First-principles data

## ordered In0.5Ga0.5S0.5Te0.5 (space group Pm, monoclinic), (001)-plane biaxial strain: +2.4%, cell clamped out of plane
AM05 results
directionally averaged hole effective mass (harmonic mean): 1.514 mₑ

## InAlNSb (space group R3m)
LDA results
formation energy per atom: -0.14 eV per atom

## LaYBr3Cl3 (space group P-6, hexagonal), (0001) in-plane biaxial strain of +1.5%
PBE results
calculated band gap: 3.34 eV

## In3PAs2 (space group I-4m2, tetragonal)
PET-OMAD-S (machine-learned potential) results
min. optical phonon freq. at Γ (imag. as negative): 48.69 cm^-1

## cesium manganese iodide (CsMnI3) (space group P63/mmc, hexagonal), (0001) in-plane biaxial strain of +1%
HSE06 results
magnetization M: 0.00 μB per atom

## W2TiGeSi5 (space group I4mm, tetragonal), (001) in-plane biaxial strain of +1%
r²SCAN+rVV10 results
average DOS within approximately ±0.2 eV of the Fermi level: 0.226 states/eV per atom

## Zr2PO (space group R-3m), at 7.5 GPa
PBEsol results
remark: doubtful: the average over energy may be far from the value at the Fermi level itself, and can even change the other way
average DOS within approximately ±0.2 eV of the Fermi level: 0.534 states/eV per atom

## ordered Cd0.5Zn0.5O (space group Cmmm, orthorhombic)
HSE06 results
calculated band gap: 1.57 eV

## intermetallic CoPt (space group Pm-3m, cubic)
LAK results
magnetization M: 1.24 μB per atom
experiment: CoPt (L1_0, P4/mmm): saturation moment per atom = 0.95 μB (sample only partially ordered, neutron diffraction)

## half-Heusler ErAuSn (space group F-43m)
r2SCAN results
magnetization M: 0.97 μB per atom

## SbVN2Cl2, ultrathin sheet, in-plane εxx = εyy = +0.8%
LDA results
average DOS within approximately ±0.2 eV of the Fermi level: 0.360 states/eV per atom

## ordered Sc0.5Al0.5N (space group P3m1, trigonal), (0001) in-plane biaxial strain of -3%
PBE results
volume: 12.2 A^3/atom

## ordered LaAl1.5In0.5 (space group Pmm2, orthorhombic)
PBEsol results
crystal density: 5.394 g cm⁻³
mean nearest-neighbour distance: 2.879 Å
unit-cell parameter a: 3.798 Å
b: 4.702 Å
length of lattice vector c: 8.162 Å
mean bond length between the In site and its 3 nearest neighbours: 2.755 Å

## elpasolite CLLC
RPBE results
calculated band gap: 4.38 eV

## tin zinc oxide (SnZnO2) (space group Pm, monoclinic), at p = 1 GPa
rev-vdW-DF2 results
unit-cell parameter a: 4.455 Å
b: 3.307 Å
length of lattice vector c: 5.252 Å
crystal density: 5.076 g cm⁻³
mean nearest-neighbour distance: 1.957 Å
minimum first-shell distance around O: 1.910 Å

## potassium bismuth telluride (KBiTe2) (space group R-3m, rhombohedral), (0001) in-plane biaxial strain of +0.8%
PBE results
strain energy: 0.702 meV per atom
direction-averaged in-plane stress σip (positive for tension): 0.367 GPa

## α-BFO, uniaxial strain ∥ [1-100]: -3%, transverse dimensions constant
PBEsol results
magnetization M: 0.00 μB per atom
experiment: BiFeO3 (perovskite): saturation moment per atom = 0.01 μB (in a saturating field, 5 K, weak ferromagnetism of canted antiferromagnet, epitaxial film, SQUID magnetometry)

## CaBe2CS (space group P3m1, trigonal)
PBE0@PBE results
calculated smallest valence-to-conduction band gap at the same k-point: 3.863 eV

## iron niobium selenide (FeNbSe4), ultrathin sheet
SevenNet-0 (machine-learned potential) results
formation energy per atom: -0.55 eV per atom

## ordered In0.4Ga0.4Al0.2As (space group R3m, rhombohedral)
PET-MAD-S 1.6 (machine-learned potential) results
bulk modulus K: 60 GPa

## MoSeTe (space group P-3m1, trigonal), (0001) in-plane biaxial strain of -1.2%
PBE+D3(BJ) results
out-of-plane strain ε⊥ for the (0001) orientation: 0.528 %

## Nb2WTiO8 (space group Pmmm)
PET-OMat-S (machine-learned potential) results
volume: 12.0 A^3/atom

## In4PAs2Sb (space group Pm)
PBEsol results
minimum first-shell distance around P: 2.555 Å
longest P–neighbour distance in the first coordination sphere: 2.615 Å

## BVCSn (space group R3m, rhombohedral)
LDA results
average DOS within approximately ±0.2 eV of the Fermi level: 0.570 states/eV per atom
mean Fermi speed: 2.264 10⁵ m/s

## intermetallic Mo2Pt3Pd (space group Pmm2, orthorhombic), (001) in-plane biaxial strain of -1%
PBEsol results
volume: 14.6 A^3/atom

## La2Ni2Ga3Al (space group Amm2), +3% biaxial strain in the (010) plane, other dimensions held
r²SCAN+rVV10 results
average DOS within approximately ±0.2 eV of the Fermi level: 0.646 states/eV per atom
strain energy: 22.30 meV per atom
direction-averaged in-plane stress σip (positive for tension): 5.819 GPa

## alpha-aluminium sulfide (space group P61, hexagonal), (0001)-plane biaxial strain: +2%, cell clamped out of plane
PBE results
mean nearest-neighbour distance: 2.275 Å
minimum first-shell distance around S: 2.251 Å
longest S–neighbour distance in the first coordination sphere: 2.491 Å

## CaMg2AsBi (space group P3m1)
HSE06 results
calculated band gap: 1.20 eV

## ordered InP0.6As0.4 (space group I-4m2, tetragonal), uniaxial [100] strain of -0.5%
MACE-MPA-0 (machine-learned potential) results
strain energy: 0.155 meV per atom
applied uniaxial stress (σ > 0 for tension): -0.359 GPa

## orthorhombic NiGe (space group Pnma)
LDA results
average DOS within approximately ±0.2 eV of the Fermi level: 0.301 states/eV per atom

## Pb2CuO2Br (space group R-3m, rhombohedral)
MACE-MPA-0 (machine-learned potential) results
bulk modulus K: 55 GPa

## alpha-molybdenum diboride
BLYP results
formation energy per atom: -0.16 eV per atom
experiment: formation enthalpy = -96.2 kJ/mol (hexagonal, 298 K)